{"compound": "HfNi2Ga on In2AsP(110)", "method": "r2SCAN meta-GGA", "interface energy [J/m²]": 0.42}
{"compound": "Fm-3m TiN(100) on P-4m2 HgCdTe2(001) [zincblende (100)]", "method": "r2SCAN+rVV10 with HSE06 band edges", "remark": "this method failed a lab check: a barrier's change between two metals on one substrate", "electron barrier [eV]": -0.44, "hole barrier [eV]": 0.87}
{"compound": "amorphous HfSiO4/crystalline VZrN2 interface", "method": "r2SCAN meta-GGA", "remark": "a learned potential made the glass", "work function of the parted electrode [eV]": 2.636, "unrelaxed work of separation [J/m²]": 1.414}
{"compound": "Si (110)–IrSi interface, with Bi segregated at the interface", "method": "r2SCAN with HSE06 band edges", "remark": "this method failed its lab check", "electron barrier [eV]": 0.45, "hole barrier [eV]": 0.66}